First-principles data

Formula & Symmetry & Case & Theory & Remark & Magnetic moment per atom [Bohr magnetons per atom] & observed \\
\hline
MnFe4Pt3 & Pm & -2% biaxial strain in the (001) plane & HSE06 & - & 0.00 & - \\
Ni$_{2}$FeRhO$_{6}$ & R3, No. 146 & R3-ordered, unlike-pair fraction 75% & vdW-DF2 & doubtful & 0.23 & - \\
FeIrCaGe$_{2}$ & I-4m2, No. 119 & - & MS-B86bl & - & 0.29 & - \\
CoMg$_{2}$Li$_{9}$O$_{3}$ & P-3m1, No. 164 & - & TM & - & 0.09 & - \\
IrHgF$_{6}$ & R-3, No. 148 & - & r2SCAN+D3(BJ) & - & 0.12 & - \\
lanthanum ferrite & P4/mbm, No. 127 & - & PBEsol & - & 0.58 & LaFeO3 (orthorhombic perovskite, Pnma): saturation moment per atom 0.0088 μB (single crystal, in a saturating field, weak ferromagnetic moment of canted antiferromagnet, bulk) \\
TlDySe$_{2}$ & R-3m, No. 166 & - & PBEsol & - & 1.23 & - \\
SiMnSe$_{4}$ & C2/m, No. 12 & -0.5% equibiaxial strain in (100) & HSE12s & - & 0.50 & - \\
CuPt$_{9}$Cr$_{2}$ & I4/mmm, No. 139 & I4/mmm-ordered, unlike-pair fraction 67% & r2SCAN & - & 0.45 & - \\
Ag$_{2}$Cr & Cmcm, No. 63 & - & SOGGA & not the ground state & 1.39 & - \\
Al$_{2}$PtEu & Cmcm, No. 63 & - & HSE06 & - & 1.80 & - \\
Ag$_{2}$Sb$_{2}$MnSe$_{6}$ & C2/c, No. 15 & - & r2SCAN+rVV10 & - & 0.36 & - \\
Pt$_{9}$Pd$_{2}$Mn & P4/mmm, No. 123 & - & HSE03 & doubtful & 0.78 & - \\
BiCeTe & P4/nmm, No. 129 & - & r2SCAN+SOC & doubtful: the cells may be in different spin or electronic states, so their differences needn't come from the stated change & 0.28 & - \\
Mn$_{6}$C$_{2}$O & P4$_{2}$/mnm, No. 136 & - & HSE06 & doubtful: the cell isn't fully relaxed & 2.75 & - \\
Mg6MnO8 & Fm-3m & - & HSE06 & - & 0.20 & - \\